Simulation summary

Within vdW-DF2, K substituting for Sr in Sr2Ca3LaTe6 (space group C2/m) (1 in 6) is found to have an electronic density of states near the Fermi level (within about 0.4 eV) of 0.451 states/eV per atom.
Neutral interstitial Te (Te_i) in Zn5SSe2Te2 (space group Cm) (30-atom supercell) was studied in r2SCAN0, where its calculated max. energy gap near EF equals 3.028 eV and its calculated energy separation between the highest filled and lowest empty states equals 3.028 eV.
The (100) facet of Zr2Co2Al (space group P4/mbm) (3.4 Å thick film) was studied in r2SCAN+rVV10, where its electronic density of states near the Fermi level (within about 0.2 eV) equals 0.628 states/eV per atom.
Within WC+SOC, Ba2Al (space group I4/mmm) is found to have an electronic density of states near the Fermi level (within about 0.4 eV) of 0.925 states/eV per atom.
Ba3Pd2Ga2 (space group Immm) was studied in DFT (PBEsol), where its calculated band gap equals 0.00 eV.
The (110) surface of Ba4SrZn5 (space group P4/mmm) (8.4 Å film) was studied in HSE06 hybrid DFT, where its calculated band gap equals 0.00 eV.
Ni9Ga2As (space group P4/mmm) was studied in r2SCAN meta-GGA, where its a-axis lattice constant equals 3.534 Å and its c-axis lattice parameter equals 10.65 Å.
Within r2SCAN meta-GGA, Ti2GaGe3 (space group Pm) is found to have an electronic density of states near the Fermi level (within about 0.4 eV) of 0.330 states/eV per atom.
A Sb dopant on a Sn site (Sb_Sn) (site 1 of 2) in MoPd12Sn3 (space group P4/mmm) (on 1 of 6 sublattice sites) was studied in r2SCAN meta-GGA, where its substitutional energy equals 0.61 eV.
A neutral vacant Zr site (Vac_Zr) (next to 4 C and 2 N) in HfZr3CN3 (space group P4mm) (32-atom host supercell, chemical potentials taken from the elemental phases) was studied in DFT (PBEsol), where its formation enthalpy equals 6.02 eV.
The (010) facet of Mg5VRh6 (space group Cmmm) (12.9 Å thick film) was studied in DFT (PBEsol), where its surface formation energy equals 1.54 J m-2.
A Zn dopant on an In site (Zn_In) in hexagonal GdInO3 (on 1 of 6 sublattice sites) was studied in M06-SX, where its calculated max. energy gap near EF equals 2.570 eV, its calculated energy separation between the highest filled and lowest empty states equals 1.024 eV, its total magnetic moment per cell equals 41 Bohr magnetons and its largest on-site spin moment equals 6.891 Bohr magnetons.